R-3m RbLaS2(10-14) on I-42m Cu2CdSiTe4(001) / r²SCAN+rVV10 / interface separation energy: 0.593 J m-2 / shortest film–substrate distance: 2.22 angstrom / interface dipole (ID): -1.15 eV
P63mc InN(11-20) on Fm-3m NiO(100) / r²SCAN+rVV10 / interface separation energy: 1.42 J m-2 / shortest film–substrate distance: 2.09 angstrom / interface dipole (ID): 0.180 eV
Pm-3m TmMg(110) on Pnma La2TiO5(010), fit 2 / r²SCAN+rVV10 (remark: this method failed a lab check: work of separation) / interface separation energy: 1.57 J m-2
orthorhombic SrNbO3(100)/perovskite LaLuO3(100) / r²SCAN+rVV10 (remark: this method failed a lab check: work of separation) / interface separation energy: 2.85 J m-2
fcc Al(111)/β-Mg2V2O7(010) / r²SCAN+rVV10 (remark: this method failed a lab check: work of separation) / interface separation energy: 1.21 J m-2
Fm-3m NbN(100) on Fddd TiGe2(111) / r²SCAN+rVV10 / interface separation energy: 1.28 J m-2 / shortest film–substrate distance: 2.62 angstrom / contact potential: -1.28 eV
P63/mmc Sr(10-11) on C2/c Li3TaO4(010) / r²SCAN+rVV10 (remark: this method failed a lab check: work of separation) / interface separation energy: 0.453 J m-2
cubic GaAs(110)/chalcopyrite AgAlTe2(101) / r²SCAN+rVV10 / interface separation energy: 0.401 J m-2 / shortest film–substrate distance: 2.48 angstrom / interface dipole (ID): -0.0156 eV